Computed values

At the r2SCAN+rVV10 shifted to the HSE06 gap level, BaSbSe2F in P-1 shows a calculated excess of the optical onset over the energy gap of 0.28 eV, a photon energy hν at the 10 per micron onset of direct absorption of 2.45 eV, a 589 nm absorption coefficient due to k-conserving transitions of 0.00 per μm and a theoretical maximum power conversion efficiency of a 0.5 μm thick solar cell from direct absorption of 16.5 %. According to r2SCAN shifted to the HSE06 gap, K2FeS2F in P-3m1 has a calculated excess of the optical onset over the energy gap of 0.05 eV, a photon energy hν at the 10 per micron onset of direct absorption of 2.06 eV and a theoretical maximum power conversion efficiency of a 0.5 μm thick solar cell from direct absorption of 21.6 %.